Calculated properties

We ran PBE0-D3(BJ)//ωB97X-D3(BJ) on the dissociative attachment process e + Ta(CF3)Cl4 → Cl⁻ + Ta(CF3)Cl3 in the gas phase (remark: not checked against measurements) and found that its thermochemical threshold at 0 K is 0.20 eV.
We ran r2SCAN-D4//ωB97X-D3(BJ) on the dissociative attachment process e + PFBr → F⁻ + PBr in the gas phase (remark: not checked against measurements) and found that its thermochemical threshold at 0 K is 1.50 eV.
We ran ωB97M-V//ωB97X-D3(BJ) on the gas-phase ion-pair dissociation e⁻ + AsOBr → AsO⁺ + Br⁻ + e⁻ (remark: not checked against measurements) and found that its thermochemical threshold at 0 K is 7.86 eV.
When the gas-phase dissociative ionization e⁻ + SiF2(OiPr) → SiF(OiPr) + F⁺ + 2 e⁻ is calculated with ωB97M-V//ωB97X-D3(BJ) (remark: not checked against measurements), the thermochemical threshold at 0 K is 21.73 eV.